Within DFT-HSE06, a neutral Fe(i) center in Tl2CrFeF6 (space group I4/mmm, tetragonal) (30 atoms/cell) is found to have a computed largest gap near E_F of 0.782 eV, a computed occupied-unoccupied gap of 0.782 eV, a total spin magnetic moment of the cell of 26 μB and a largest on-site spin moment of 3.734 μB.

A Sb(In) center (site 1 of 2) in InVO4-I (1/4 substitution) was studied in DFT-HSE06, where its substitution energy equals 1.60 eV.

the (001) pyroxene SrCoGe2O6 surface (d_slab = 5.3 Å) was studied in PBEsol+DMFT, where its largest paramagnetic-state d-shell local moment at long times equals 2.917 μB and its largest instantaneous d-shell moment m_inst equals 2.934 μB.

Within HSE06+D3(BJ), Zn substituting for In (site 1 of 4) in In4Ga4Se7Te (space group P1) (1 in 8) is found to have a computed largest gap near E_F of 0.607 eV and a computed occupied-unoccupied gap of 0.000 eV.

A Cu(Fe) center in FeNiSnO4 (space group Imma, orthorhombic) (1/4 substitution) was studied in DFT-PBEsol, where its substitution energy equals -0.04 eV.

Within r2SCAN+SOC, a neutral C(i) center in Zr2N (space group P-3m1, trigonal) (27-atom host supercell, N-rich regime) (remark: doubtful: it includes the strain energy of another functional's geometry) is found to have an energy of formation of -2.16 eV.

Pd4Au3Al (space group I4/mmm, tetragonal) was studied in DFT-PBEsol, where its lowest ω_opt(Γ) (< 0 if imaginary) equals 88.72 cm-1.

The (11-20) surface of Au3Ag (space group P-6m2) (5.7 Å film) was studied in DFT-PBEsol, where its computed band-gap energy equals 0.00 eV.